Simulation summary

Ba$_3$Sc$_2$V$_2$As$_2$O$_5$ in I4/mmm, u: 4.8, double counting: following, bands: pbesol, kelvin: 600
functional: PBEsol+DMFT at 600 K with U = 4.8 eV
magnetic ions' share of the states at the poorer edge of the gap by DMFT, taken as 0 if there is no gap or a wide band sets it: 0.00 %

Ca$_2$TiF$_6$ in P-31m
functional: r2SCAN+U
remark: the magnetic order is undecided
largest atomic moment: 1.45 μB
magnetisation: 0.18 T
lead of parallel spins over the best other order: 0.0 meV per magnetic atom

Cu$_2$CoScO$_5$ in P2$_1$
functional: r2SCAN+U
largest atomic moment: 2.59 μB
magnetisation: 0.00 T
lead of parallel spins over the best other order: -16 meV per magnetic atom

BeB$_2$O$_4$ in R-3
functional: DFT-HSE06
bulk modulus in HSE06: 271 GPa
shear modulus in HSE06: 175 GPa
Young's modulus in HSE06: 431 GPa

LiAgBeAl$_2$S$_5$ in P2$_1$
functional: r2SCANh
net moment: 0.00 μB per atom

Nb2O2BrF5 in P-1
functional: rev-vdW-DF2
net moment: 0.00 μB per atom

MnCu$_2$ in P4/nmm
functional: DFT-r2SCAN
net moment: 0.00 μB per atom

YHfSnN3 in P4/nmm
functional: r2SCAN+rVV10
net moment: 0.00 μB per atom